Zr₂PdZn₂ [P4/mbm, No. 127] by r2SCAN meta-GGA → density of states within about 0.2 eV of the Fermi level 0.690 states/eV per atom
Co2Pt6Ni [Fmmm], (010) surface, 5.6 Å film by DFT (PBEsol) → surface energy 1.98 J/m²
Rb₂IrO₂F₄ [C2/m, No. 12], nitrogen on the oxygen site, 1 in 8 by HSE06 hybrid DFT (remark: doubtful) → theoretical widest gap near the Fermi level 1.756 eV
Rb2AgPS4 [P-1], neutral S vacancy (site 2 of 4), 32-atom cell, from the pure elements by optB88-vdW (remark: doubtful: it includes the strain energy of another functional's geometry) → formation energy 1.81 eV